1. gaseous NbCl5(PMe3)⁺, doublet, cation of: pentachloro(trimethylphosphine)niobium: ωB97X-D3(BJ) vibrational zero-point energy 3.315 eV
2. gaseous CoCp(C4H6)⁺, doublet, cation of: (butadiene)(cyclopentadienyl)cobalt: ωB97X-D3(BJ) vibrational zero-point energy 4.770 eV
3. gaseous CoCp(CO)(py)⁺, doublet, cation of: carbonyl(cyclopentadienyl)(pyridine)cobalt: ωB97X-D3(BJ) vibrational zero-point energy 5.070 eV
4. gaseous Mo(CO)5(NMe3)⁺, doublet, cation of: pentacarbonyl(trimethylamine)molybdenum: ωB97X-D3(BJ) vibrational zero-point energy 4.510 eV
5. gaseous Nb(O)H(OiPr)2, name: hydridodiisopropoxooxoniobium: ωB97X-D3(BJ) vibrational zero-point energy 5.663 eV
6. gaseous Te(NH2)(NEt2)⁻, doublet, anion of: amido(diethylamido)tellurium: ωB97X-D3(BJ) vibrational zero-point energy 4.398 eV
7. gaseous CoCp(CO)(OH2)⁺, doublet, cation of: aqua(carbonyl)(cyclopentadienyl)cobalt: ωB97X-D3(BJ) vibrational zero-point energy 3.226 eV
8. gaseous Cu(nacnac)(CNMe), name: (N,N'-dimethyl-2,4-pentanediiminato)(methyl isocyanide)copper: ωB97X-D3(BJ) vibrational zero-point energy 6.601 eV
9. gaseous BMe2(CH2SiMe3), name: dimethyl(trimethylsilylmethyl)borane: ωB97X-D3(BJ) vibrational zero-point energy 5.909 eV
10. gaseous YCl3(PMe3)⁻, doublet, anion of: trichloro(trimethylphosphine)yttrium: ωB97X-D3(BJ) vibrational zero-point energy 3.202 eV
11. gaseous Cu(nacnac)(PF3)⁺, doublet, cation of: (N,N'-dimethyl-2,4-pentanediiminato)(trifluorophosphine)copper: ωB97X-D3(BJ) vibrational zero-point energy 5.570 eV
12. gaseous Ti(CF3)4⁺, doublet, in loosely held pieces, cation of: tetrakis(trifluoromethyl)titanium: ωB97X-D3(BJ) (remark: DFT may falsely share the charge between the ion's pieces) vibrational zero-point energy 1.506 eV
13. gaseous MnCp(CO)2(NH3)⁻, doublet, in loosely held pieces, anion of: amminedicarbonyl(cyclopentadienyl)manganese: ωB97X-D3(BJ) vibrational zero-point energy 3.708 eV
14. gaseous GaMe2(hmds), name: (bis(trimethylsilyl)amido)dimethylgallium: ωB97X-D3(BJ) vibrational zero-point energy 8.235 eV
15. gaseous AsCl2(NiPr2)⁺, doublet, cation of: dichloro(diisopropylamino)arsine: ωB97X-D3(BJ) (remark: the ion is at best metastable) vibrational zero-point energy 5.418 eV
16. gaseous LaEt3, name: triethyllanthanum: ωB97X-D3(BJ) vibrational zero-point energy 5.083 eV
17. gaseous ZrPh(OMe)3⁻, doublet, anion of: trimethoxo(phenyl)zirconium: ωB97X-D3(BJ) (remark: the ion is at best metastable) vibrational zero-point energy 5.766 eV
18. gaseous HfCl3(hmds), name: (bis(trimethylsilyl)amido)trichlorohafnium: ωB97X-D3(BJ) vibrational zero-point energy 6.393 eV
19. gaseous WCl5(NEt2)⁻, doublet, anion of: pentachloro(diethylamido)tungsten: ωB97X-D3(BJ) vibrational zero-point energy 4.003 eV
20. gaseous CoCp(C2Me2)⁺, quartet, cation of: (2-butyne)(cyclopentadienyl)cobalt: ωB97X-D3(BJ) vibrational zero-point energy 4.675 eV
21. gaseous Sc(tBu)Cl2⁺, doublet, rearranged, cation of: (tert-butyl)dichloroscandium: ωB97X-D3(BJ) vibrational zero-point energy 3.297 eV
22. gaseous Ni(OH)(dmamp)⁺, doublet, cation of: (1-dimethylamino-2-methyl-2-propoxo)(hydroxo)nickel: ωB97X-D3(BJ) vibrational zero-point energy 5.918 eV
23. gaseous MgCp2(NH3), name: amminebis(cyclopentadienyl)magnesium: ωB97X-D3(BJ) vibrational zero-point energy 5.615 eV
24. gaseous WO2(NEt2)2⁻, doublet, anion of: bis(diethylamido)dioxotungsten: ωB97X-D3(BJ) vibrational zero-point energy 7.713 eV